| Compound | Symmetry | System | Method | Result |
|---|---|---|---|---|
| cubic rubidium hexafluorotitanate(IV) | - | (331) facet, top layer 2 F, then RbF | r²SCAN | outer atoms move out from slab middle (F) -0.09 Å |
| (10-11) Mn<sub>3</sub>Fe<sub>2</sub>Si<sub>3</sub> surface | P6<sub>3</sub>/mcm | top layer Mn, then FeSi | r²SCAN | outer atoms move out from slab middle (Mn) -0.19 Å |
| (102) lanthanum diarsenide surface | P2<sub>1</sub>/c | top layer LaAs<sub>2</sub>, then LaAs<sub>2</sub> | r2SCAN+rVV10 | outer atoms move out from slab middle (La) -0.13 Å |
| (110) B2 ZrIr surface | - | top layer ZrIr, then ZrIr | r²SCAN | outer atoms move out from slab middle (Zr) 0.05 Å; outer atoms move out from slab middle (Ir) -0.23 Å |